DFT results

DFT-r2SCAN run on AgCu₃ in R3̄m, lithium replacing silver (LiAg), 25% Li substitution finished: unit cell dimension a = 2.647 Å, unit-cell parameter c = 50.72 Å, mean dopant-site bond length (CN = 12) = 2.675 Å, volume change per atom = -1.980 %
DFT-HSE06 run on TiNbMoCo in Imm2 finished: calculated band-gap energy = 0.00 eV
r²SCAN+D3(BJ)-ATM run on S₂Se₆Sn₃Ti in P3m1, neutral antisite titanium on the tin sublattice (TiSn) (site 2 of 3), 36-atom cell, μi = μi(pure element) (remark: doubtful: it includes the strain energy of another functional's geometry) finished: defect formation energy = -2.10 eV
SevenNet-l3i5 (machine-learned potential) run on Ag₃Pt₂Sc₃ in P6̄2m (remark: without LO-TO splitting) finished: highest Γ-point phonon frequency = 259 cm^-1
MACE-MPA-0 (machine-learned potential) run on Ag₅Sr in F4̄3m, neutral oxygen in an interstitial position (Oᵢ), silver-rich, 24 atoms/cell finished: defect formation energy = -1.62 eV
DFT-r2SCAN run on LiMnPO4 in Cmcm, Cu substituting for Mn, 1 in 4 (remark: not the ground state; doubtful: it includes the strain energy of another functional's geometry) finished: substitution energy E_sub = 3.11 eV
DFT-PBEsol run on tantalum dioxyfluoride (TaO₂F) in Ima2, tungsten replacing tantalum (WTa), 1/8 substitution (remark: doubtful: the moment doesn't fit the electron count, so bands are partly filled on this k-mesh) finished: total magnetic moment per cell = 0.606 μB, maximum spin magnetic moment on a single atom = 0.111 μB
DFT-HSE06 run on AlIn3AsSb3 in Cm (remark: doubtful: it includes the strain energy of another functional's geometry) finished: E_mix (ref. In₄AsSb₃ and Al₄AsSb₃, both I4̄2m) = 2.382 meV per atom
vdW-DF-C09 run on Zr2NiCu in P21/m, (001) surface, 11.9 Å film finished: work function φ = 2.62 eV
BLYP run on TaPt2Ni in Pmmn, (100) surface, 4.4 Å film (remark: doubtful: it includes the strain energy of another functional's geometry) finished: specific surface energy = 1.47 J/m^2
evGW0@r²SCAN run on cubic dicalcium stannide, silicon replacing tin (SiSn), 1/8 substitution finished: calculated largest spacing between adjacent energy levels near the Fermi level = 0.886 eV, calculated electronic gap between occupied and empty levels = 0.886 eV [observed: undoped Ca2Sn (Pnma): band gap = 0.9 eV (298 K)]
DFT-r2SCAN run on AlCTi₃ in R3̄m, tin replacing aluminum (SnAl), 1/7 substitution finished: unit cell dimension a = 5.905 Å, unit-cell parameter c = 7.230 Å, mean dopant-site bond length (CN = 12) = 2.995 Å, volume change per atom = 0.599 %